Computed values

According to HSE06 hybrid DFT, Lu5ScGa10O24 (C2) has a calculated smallest direct band-gap energy Eg,dir of 4.71 eV. According to HSE06 hybrid DFT, AuInCl6 (C2) has a calculated smallest direct band-gap energy Eg,dir of 2.40 eV. At the HSE06 hybrid DFT level, Ca5Sb3F (Pnma) shows a calculated smallest direct band-gap energy Eg,dir of 1.62 eV. According to HSE06 hybrid DFT, PbFCl-type BaHCl has a calculated smallest direct band-gap energy Eg,dir of 4.36 eV. According to HSE06 hybrid DFT, Th2COSe (P3m1) has a calculated smallest direct band-gap energy Eg,dir of 2.40 eV. At the HSE06 hybrid DFT level, LuOCl (P4/nmm) shows a calculated smallest direct band-gap energy Eg,dir of 6.52 eV. At the HSE06 hybrid DFT level, AlOCl (Pmmn) shows a calculated smallest direct band-gap energy Eg,dir of 7.55 eV. According to HSE06 hybrid DFT, LiGaSnS4 (I-4) has a calculated smallest direct band-gap energy Eg,dir of 3.40 eV. According to HSE06 hybrid DFT, Ba2Sr(O2)3 (Immm) has a calculated smallest direct band-gap energy Eg,dir of 3.98 eV. According to HSE06 hybrid DFT, PbHfO4 (Cmmm) has a calculated smallest direct band-gap energy Eg,dir of 2.56 eV. At the r2SCAN meta-GGA level, Na3TbCl6 (R-3) (remark: 4f levels left out) shows a calculated smallest direct band-gap energy Eg,dir of 6.03 eV. According to HSE06 hybrid DFT, NaInF4 (I41/amd) has a calculated smallest direct band-gap energy Eg,dir of 5.96 eV. According to r2SCAN meta-GGA, α-LiFeO2-type LiInO2 has a calculated smallest direct band-gap energy Eg,dir of 3.21 eV. According to HSE06 hybrid DFT, In4Si3O8 (C2) has a calculated smallest direct band-gap energy Eg,dir of 1.11 eV. According to HSE06 hybrid DFT, Ca3InP3 (Pnma) has a calculated smallest direct band-gap energy Eg,dir of 1.68 eV. At the r2SCAN meta-GGA level, CsNa2BN2 (I4/mmm) shows a calculated smallest direct band-gap energy Eg,dir of 3.06 eV. At the HSE06 hybrid DFT level, 2H-WS2 (P63/mmc) shows a calculated smallest direct band-gap energy Eg,dir of 2.24 eV. When it is measured, the smallest direct gap is 2.0 eV (300 K, A exciton transition energy, exciton binding not added). At the HSE06 hybrid DFT level, Cs2HgI4 (P2_1/m) shows a calculated smallest direct band-gap energy Eg,dir of 2.83 eV. At the HSE06 hybrid DFT level, CuSe3I (Pmna) shows a calculated smallest direct band-gap energy Eg,dir of 1.93 eV. When CuSe3I (R-3m) is measured, the band gap is 1.95 eV. At the HSE06 hybrid DFT level, ZnBeTe2 (Pmc2_1) shows a calculated smallest direct band-gap energy Eg,dir of 2.74 eV. According to HSE06 hybrid DFT, NaTlHgF6 (I4mm) has a calculated smallest direct band-gap energy Eg,dir of 2.21 eV. At the HSE06 hybrid DFT level, Tl2Zn3Ga4S12 (I-4) shows a calculated smallest direct band-gap energy Eg,dir of 2.32 eV. At the HSE06 hybrid DFT level, TlAl2AsS2 (P-4m2) shows a calculated smallest direct band-gap energy Eg,dir of 1.90 eV. According to r2SCAN+rVV10, YAcS3 (Pnma) has a calculated smallest direct band-gap energy Eg,dir of 2.89 eV. At the HSE06 hybrid DFT level, Cs2BeTiO4 (F-43m) shows a calculated smallest direct band-gap energy Eg,dir of 6.34 eV. According to HSE06 hybrid DFT, Ba2PbUO6 (P2_1/c) has a calculated smallest direct band-gap energy Eg,dir of 3.00 eV. At the r2SCAN+U level, KBaNiF7 (P2_1/m) shows a calculated smallest direct band-gap energy Eg,dir of 2.08 eV. At the HSE06 hybrid DFT level, Li2Al2TeO7 (R32) shows a calculated smallest direct band-gap energy Eg,dir of 3.68 eV. According to r2SCAN meta-GGA, CaMgF4 (C2/c) has a calculated smallest direct band-gap energy Eg,dir of 7.95 eV. At the r2SCAN+rVV10 level, delafossite CuAlO2 (R-3m) shows a calculated smallest direct band-gap energy Eg,dir of 2.81 eV. According to HSE06 hybrid DFT, Li2Ca3S4 (P6_3mc) has a calculated smallest direct band-gap energy Eg,dir of 4.56 eV. According to HSE06 hybrid DFT, YBiO2Br2 (P2_1/m) has a calculated smallest direct band-gap energy Eg,dir of 4.67 eV.